With r²SCAN, we obtain for Rh3Se8 in R-3 a states at the Fermi level of 0.27 per eV per atom.

With r²SCAN, we obtain for Nb2NiRh2 in C2/m a states at the Fermi level of 0.85 per eV per atom.

With r²SCAN, we obtain for Na3GaNp3S8 in R-3m a states at the Fermi level of 0.16 per eV per atom.

Calculations on Ba12Ga7O in R-3 with r²SCAN yield a states at the Fermi level of 0.35 per eV per atom.

Calculations on Ag5In2 in C2/c with r²SCAN yield a states at the Fermi level of 0.31 per eV per atom.

With r²SCAN, we obtain for BaCuF6 in R-3m a states at the Fermi level of 0.36 per eV per atom.

With r²SCAN, we obtain for FeRh9Ir2 in P4/mmm a states at the Fermi level of 1.00 per eV per atom.

With r²SCAN, we obtain for La2IrSn4 in Amm2 a states at the Fermi level of 0.50 per eV per atom.

Calculations on TiV4Fe5 in P4/mmm with r²SCAN yield a states at the Fermi level of 0.74 per eV per atom.

Calculations on ordered Co3Ge0.5Si0.5 in P4/mmm with r²SCAN yield a states at the Fermi level of 0.58 per eV per atom.

With r²SCAN, we obtain for ordered Ta0.8Nb0.2Ru in P4/mmm a states at the Fermi level of 0.75 per eV per atom.

Calculations on CeRhIn in P-62m with r²SCAN yield a states at the Fermi level of 1.54 per eV per atom.

With r²SCAN, we obtain for La3CoSn3 in C2/m a states at the Fermi level of 0.36 per eV per atom.

With r²SCAN, we obtain for EuAg2 in Imma a states at the Fermi level of 0.45 per eV per atom.

With r²SCAN, we obtain for Ni5B2 in C2/c a states at the Fermi level of 0.46 per eV per atom.

With r²SCAN, we obtain for Ba2NiAgN in P4/mmm a states at the Fermi level of 0.43 per eV per atom.

With r²SCAN, we obtain for YPd7Ge2 in I4/mmm a states at the Fermi level of 0.27 per eV per atom.

With r²SCAN, we obtain for Au3SnSb2 in I4/mmm a states at the Fermi level of 0.34 per eV per atom.

With r²SCAN, we obtain for AgBi2PtO6 in R3 a states at the Fermi level of 0.44 per eV per atom.

Calculations on MgZr5 in P4/mmm with r²SCAN yield a states at the Fermi level of 1.18 per eV per atom.

With r²SCAN, we obtain for LaZnAs2 in P4/nmm a states at the Fermi level of 0.30 per eV per atom.

Calculations on G-phase Hf6Ni16Si7 with r²SCAN yield a states at the Fermi level of 0.50 per eV per atom.

With r²SCAN, we obtain for W6Mo3Cr in P2_1/m a states at the Fermi level of 0.47 per eV per atom.

With r²SCAN, we obtain for Pd9Au2Bi in P4/mmm a states at the Fermi level of 0.75 per eV per atom.

With r²SCAN, we obtain for gamma-CuBe a states at the Fermi level of 0.23 per eV per atom.

Calculations on W2MoAl4Ge2 in C2 with r²SCAN yield a states at the Fermi level of 0.29 per eV per atom.

With r²SCAN+rVV10, we obtain for Nb3MoSeS7 in R3m a states at the Fermi level of 0.45 per eV per atom.

With r²SCAN, we obtain for Ag13Al5 in Pm a states at the Fermi level of 0.22 per eV per atom.

With r²SCAN, we obtain for TmCoC in P4_2/mmc a states at the Fermi level of 0.29 per eV per atom.

Calculations on Ti2Pd9Sb in P4/mmm with r²SCAN yield a states at the Fermi level of 0.40 per eV per atom.

With r²SCAN, we obtain for WMo2 in P-3m1 a states at the Fermi level of 0.49 per eV per atom.

With r²SCAN, we obtain for Hf3Ir5 in Cmmm a states at the Fermi level of 0.44 per eV per atom.